Computed values

compound, space group, case, theory, remark, result
gallium nitride, -, "substitutional B on the Ga site neighboring substitutional Fe on the Ga site (B_Ga–Fe_Ga), charge 0, spin 5/2, about C1 symmetry, nucleus: Ga with 4 N at 1.95 to 1.96 Å, 3.22 Å from the atom with the most spin", HSE06, -, quadrupole coupling eQVzz/h of ⁶⁹Ga -2.10 MHz; field-gradient asymmetry η 0.88; net spin on the atom (in its Voronoi cell) 0.009 electrons; net s spin on the atom (in its PAW sphere) 0.002 electrons; net p spin on the atom (in its PAW sphere) 0.004 electrons; net d spin on the atom (in its PAW sphere) 0.004 electrons
tetragonal strontium titanate, -, "substitutional Mn on the Ti site (Mn_Ti), charge -1, spin 2, about C1 symmetry, nucleus: Mn with 6 O at 1.92 to 2.10 Å, part of the defect and with the most spin", DD-PBE0 on HSE06 geometries, "transition-metal guests' couplings missed their lab check; some of the distortion may be the host's own; the orbital term is left out, and may be large", isotropic ⁵⁵Mn hyperfine coupling a -128 MHz; axial ⁵⁵Mn hyperfine coupling b (A∥ = a + 2b) 31.6 MHz
F2 adsorbed on bare wurtzite ZnO(10-10), -, "coverage 0.75 per nm², reacted: split into 2 × F (on Zn), 1 F-F bond opened", r2SCAN+rVV10, "the gap nearly closes, so it's sensitive to the cell and method", net Bader charge on the adsorbate's original atoms -1.50 e; vacuum level shift on adsorption 0.82 eV
"freestanding (001)-oriented HfO2 thin film 6 cation layers thick, cut from the ferroelectric orthorhombic Pca2_1 phase", -, "polar axis c, 1×2 cell, with 2 × (OH⁻ added on the positive face and H⁺ added on the negative face), doped with 2 N for O and 1 O vacancy per 52 Å² cell, dopants in the outermost cation layer at the polarization's positive face", r2SCAN+rVV10, this method missed its lab check; includes a lasting rearrangement of the host; the doped film is only metastable with the dopants in the middle; includes a rearrangement of a face with the dopants in the middle, segregation energy from the film's middle (negative if favorable) -0.759 eV per N
α-tin monoxide, P4/nmm, "substitutional K on the Sn site neighboring substitutional Y on the Sn site (K_Sn–Y_Sn), charge 0, atom: O with 2 Sn at 2.14 to 2.15 Å, 1 Y at 2.15 Å and 1 K at 2.65 Å, 2.1 Å from the defect", PBEsol ΔSCF on r2SCAN geometries, such values missed their lab check, core-level O 1s binding-energy shift (relative to the perfect crystal) -0.34 eV
a-GeSe2, -, "reaction Ge-Se + NH3 → Ge-NH2 + H-Se of one molecule with one Ge-Se bond, local geometry of one site selected for a low transition state: Ge–Se 2.4 Å, Ge–Se–Ge 79°, 4 Se nearest neighbours at the attacked Ge, 2 Ge at the leaving Se", r2SCAN+rVV10, this method missed its lab check on reaction energies; a learned potential made the glass, "free energy of reaction (each gas at 1 bar, 25 °C) 0.57 eV; free energy of reaction (each gas at 1 bar, 400 °C) 1.10 eV; free energy of reaction (each gas at 1 bar, 900 °C) 1.75 eV"
elementary step CH3OH* → CH2OH* + H* on PF3-covered Mo(110) with 3.6 preadsorbed PF3 per nm², -, A = 1.12 nm², optB88-vdW//rev-vdW-DF2, not checked against measurements, reaction energy (each species adsorbed separately) -0.30 eV
"bare, unpassivated (001) surface of the C54 polymorph of TiSi2", -, "Cl atom (bonded to Ti of the surface; one of 2 alike) of reacted MoOCl4 (split into Cl2Mo (on Si and Ti), O (on Si and Ti) and 2 × Cl (on Ti)), adsorption density 0.64 nm⁻²", RPBE ΔSCF on r2SCAN+rVV10 geometries, "not checked against measurements; the thin slab distorts; the surface is metastable, as it has a lower form; other products may be lower", "core-level Cl 2p3/2 binding-energy shift (relative to Cl bonded to Mo in gaseous MoOCl4, after adding the adsorbate-free surface's work function) -4.08 eV"
ruthenium monosilicide, Pm-3m, fully relaxed (110)[1-10] shear deformation, r2SCAN, past the first instability in r2SCAN, "lowest phonon frequency (over a small supercell's wavevectors without the translations, negative if imaginary, at 14% shear strain) -2.41 THz"
P on Si's site with added H near the interface of pseudomorphic Si0.5Ge0.5 on Si(001), -, at a depth of 3.4 Å in the Si from interface 1, HSE06, one site in one model; this method missed its lab check, isotropic P-31 hyperfine coupling of the atom with the most spin (charge state +1) 379.6 MHz
Cr_Rh at the Σ3 (111)[1-10] STGB in CsCl-type RhAl, -, "segregation site: most open Rh, boundary area per solute atom = 0.61 nm²", r2SCAN, not checked against measurements, segregation energy from a substitutional site in bulk RhAl (negative if bound) -0.46 eV
the second transition state in the aqueous oxidation of the Ge-Si bond of GeH(SiH3)(OH)-SiH3 (a cluster model of SiGe) by H2O2 with HCl, -, "3 further explicit waters, etchant at 1 mol/L, its parts already together, multistep oxidation; at this point: Ge-Si breaks", ωB97M-V/SMD//B3LYP-D4, -, Ge-Si Wiberg bond order (bond to the leaving group) 0.67; intrinsic atomic orbital charge on the central Ge 0.31 e; intrinsic atomic orbital charge on the leaving Si 0.72 e
titanium nitride, Fm-3m, "ordered alloy with chromium at a site fraction x = 1/8 on the titanium sublattice, neutral Ti7CrN8 cell of symmetry Fm-3m, in tension along [100], other stresses relaxed", r2SCAN, "not checked against measurements; the structure may change to another form before the highest stress; the magnetic moment jumps along the path; earlier instabilities weren't tested; the pure host has one before its peak; the guest probably rearranges at a first, lower peak", "ideal tensile strength (a later, higher peak of the true stress) 28.8 GPa"
"breaking of the Si-N bond in a cluster model of SiBN, SiF3-NHBH2, by HF with H3O⁺ participation in the aqueous phase", -, "3 additional explicit water molecules, 1 M preassociated etchant, associative pathway", ωB97M-V/SMD//B3LYP-D4, this method missed its lab check, "Gibbs energy of the reactant complex relative to the separated reactants (25 °C) 27.6 kJ/mol; Gibbs energy of the first transition state relative to the separated reactants (Si-F forms and H transfer, 25 °C) 39.2 kJ/mol; Gibbs energy of the first intermediate relative to the separated reactants (adduct, 25 °C) 29.8 kJ/mol; Gibbs energy of the second transition state relative to the separated reactants (H transfer, 25 °C) 56.7 kJ/mol; Gibbs energy of the second intermediate relative to the separated reactants (adduct, 25 °C) 12.0 kJ/mol; Gibbs energy of the product complex relative to the separated reactants (25 °C) -28.8 kJ/mol"
the reaction RuCp2* + H* → Ru(Cp)* + CpH* on Ru(10-15), -, -, harmonic transition-state theory on r2SCAN+rVV10//rev-vdW-DF2, "the same calculation in rev-vdW-DF2 missed its lab check on barriers; an adsorbate's ring lies on the surface, and has nearly left its metal; only an estimate, as no saddle converged", "log10 of the backward rate constant in s⁻¹ (300 °C, per site at unit coverages) -9.2"
alpha-Al2O3, R-3c, "Hf on Al's site next to Zr on Al's site, charge +1, spin 1/2, about C3 symmetry", r2SCAN on HSE06 geometries, -, net spin on all the Al atoms 0.02 electrons; net spin on all the Hf atoms 0.26 electrons; net spin on all the O atoms 0.29 electrons; net spin on all the Zr atoms 0.42 electrons
copper, Fm-3m, "Ga impurity on the (100) surface, unreconstructed vicinal (9 -1 1) surface, steps along [011], terrace width 11.4 Å, one Ga per 7.6 Å of step length, Ga adatom at a terrace site", PBEsol, converged only to about 0.04 eV, change in the work function from the clean surface's -0.08 eV
"bare CoSi2(111), ending in a Si-Co-Si trilayer", -, "C atom (in C8H21N2Si; bonded to 3 C and N; C-C 1.52 to 1.53 Å, C-N 1.52 Å) of reacted SiH2(NHtBu)2 (split into C8H21N2Si (on Co and Si) and H (on Co and Si)), coverage 0.91 per nm²", r2SCAN ΔSCF on r2SCAN+rVV10 geometries, not checked against measurements; other products may be lower, "core-level C 1s binding-energy shift (relative to C bonded to N and 3 C in gaseous SiH2(NHtBu)2, after adding the adsorbate-free surface's work function) -0.01 eV"
Rh(hfac)(CO)2 adsorbed on Rh(111) precovered with 4.5 C2H5 per nm², -, "1.57 nm² cell, hfac: hexafluoroacetylacetonate", rev-vdW-DF2, -, net Bader charge on the adsorbate -0.67 e; work function change on adsorption 0.40 eV; highest harmonic wavenumber of the adsorbate 3140 cm-1
gaseous CuF(dmap), -, name: (1-dimethylamino-2-propoxo)fluorocopper, binary-encounter-Bethe (BEB) theory on G0W0 levels//ωB97X-D3(BJ), not checked against measurements, total electron-impact ionization cross section at 10 eV 0.0812 Å²; total electron-impact ionization cross section at 12 eV 0.495 Å²; total electron-impact ionization cross section at 15 eV 1.94 Å²; total electron-impact ionization cross section at 20 eV 5.74 Å²; total electron-impact ionization cross section at 30 eV 12.1 Å²; total electron-impact ionization cross section at 50 eV 18.4 Å²
gallium phosphide, -, "Be hopping between interstitial positions, path: the lowest for long-range travel, charge +2", HSE06, not checked against measurements, migration barrier 0.99 eV; migration volume (positive if pressure raises the barrier) -1.0 Å³; slope of the migration barrier with tensile biaxial strain in the (001) plane (minimum over orientations) -1 meV/%; slope of the migration barrier with tensile biaxial strain in the (001) plane (maximum over orientations) 10 meV/%; slope of the migration barrier with tensile strain under uniaxial stress along [110] (minimum over orientations) -19 meV/%; slope of the migration barrier with tensile strain under uniaxial stress along [110] (maximum over orientations) 22 meV/%
GaS multilayer of 4 layers stacked AbbA-CaaC-BccB-CbbC, -, "stacking written from the bottom layer up, anion sites capitalized", LDA, not checked against measurements, lattice constant (fixed at the lone layer's) 3.532 Å; electrostatic potential step (vacuum above minus below) 46.2 mV; out-of-plane 2D polarization (positive upward) 0.409 pC/m
carbon-doped AlP (F-43m) with a dopant concentration of 7.6×10²⁰ atoms/cm³ (3.12% of the aluminum replaced), -, "periodic dopants in charge state q = 0, undoped lattice parameters from r2SCAN", r2SCAN, not checked against measurements, mean linear lattice strain if the cell were freed -0.581 %; linear lattice strain per dopant density -7.64 Å³; calculated change in the band gap from the dopants' lattice strain alone -0.031 eV
"a stack of α-In2Se3 (fourfold side down), α-In2Se3 (fourfold side up) and α-In2Se3 (fourfold side down) (bottom to top) in AbBcA CbAaC BcCaB stacking", -, "sites lettered from the bottom, anions in capitals", rev-vdW-DF2, not checked against measurements; sensitive to the choice of valence shells, interlayer binding energy (per interface) 16.49 meV/Å²
atomic Si adsorbed on Si-terminated NbSi2(10-12) precovered with 3.9 N per nm², -, A = 1.53 nm², rev-vdW-DF2, this method missed its lab check on clean surfaces; the surface itself rearranges; the layer rearranges into a lower form than its reference; the search may have missed a lower arrangement of the layer, formation energy (against SiH4(g) and H2(g)) 0.04 eV; change in adsorption energy from the clean surface (positive if weaker) 0.37 eV
the reaction CH3CCH* → CH2CCH* + H* on Mo/Si-terminated tetragonal MoSi2(110), -, -, RPBE//rev-vdW-DF2, not checked against measurements, reaction energy (each species adsorbed separately) 0.74 eV
non-crystalline In-Ga oxide of metal composition In:Ga = 2:1, -, "O atom (bonded to 2 In and 2 Ga; to 2 In and 1 Ga without the defect; 3.33 Å from the defect) at interstitial H (charge -1; as H on metal; nearest metals In at 1.7 Å, Ga at 2.6 Å, In at 2.8 Å, In at 3.0 Å and In at 3.4 Å)", LAK on r2SCAN geometries, such values missed their lab check; a learned potential made the glass; usually not the lowest form at this charge; includes a lasting rearrangement of the glass, quadrupole coupling C_Q of ¹⁷O 1.84 MHz
elementary step CHCCCH* → CHCCC* + H* at the Al/Ru-terminated (110) surface of RuAl, -, -, harmonic transition-state theory on RPBE//rev-vdW-DF2, -, "log10 of the forward rate constant in s⁻¹ (200 °C) 4.8; log10 of the forward rate constant in s⁻¹ (300 °C) 6.3; log10 of the forward rate constant in s⁻¹ (400 °C) 7.4; log10 of the backward rate constant in s⁻¹ (300 °C, per site at unit coverages) 7.3; log10 of the reaction probability per collision from the gas (300 °C) 0.0"
amorphous In-Ga oxide (In:Ga = 1:2), -, "Ga atom (bonded to 4 O; 3.80 Å from the defect) at interstitial H (charge +1; as a hydroxyl; nearest metals Ga at 2.4 Å, In at 2.8 Å, Ga at 2.8 Å, In at 3.0 Å and Ga at 3.1 Å)", r2SCAN, such values missed their lab check; a learned potential made the glass, quadrupole coupling C_Q of ⁷¹Ga 22.2 MHz; field-gradient asymmetry η 0.40
gaseous MoH(Si(OSiH3)3)(MeCp)(CO)(NO), -, -, ωB97X-D3(BJ), -, dipole moment 3.97 D
NH2 adsorbed on Al/Co-terminated CoAl(110) precovered with 6.6 Al(CH3) per nm², -, 0.91 nm² cell, optB88-vdW//rev-vdW-DF2, "the same calculation in rev-vdW-DF2 missed its lab check on clean surfaces; the layer rearranges into a higher form than its reference, and a lower one may exist", formation energy (against NH3(g) and H2(g)) 0.09 eV; change in adsorption energy from the clean surface (positive if weaker) 0.75 eV
Al substituting for Zr near the a-ZrO2/a-Al2O3 interface, -, "1.3 Å from interface 1 in a-ZrO2, coordinated by 7 O", HSE06, one site in one model; a metastable level; not converged with the cell's size; this method missed its lab check, transition level above valence band of amorphous ZrO2 (0/-1) 1.03 eV; transition level below conduction band of amorphous ZrO2 (0/-1) 4.04 eV; transition level above valence band of amorphous Al2O3 (0/-1) 1.07 eV; transition level below conduction band of amorphous Al2O3 (0/-1) 4.37 eV